Computed values

With r2SCAN, we obtain for a neutral Si vacancy (site 1 of 5) in SnSi5CGe5 [Pmm2] (48-atom cell, from the pure elements) a defect formation enthalpy ΔH_f of 2.6 eV.